Calculated properties

When a (11-20)-oriented RuCoNi2 surface (P-6m2, no. 187) (3.8 Å thick film) is calculated with WC, the magnetic moment is 0.84 μB/atom.
We ran optB86b-vdW+U on ErNiC2 (Amm2) and found that its magnetic moment is 0.76 μB/atom.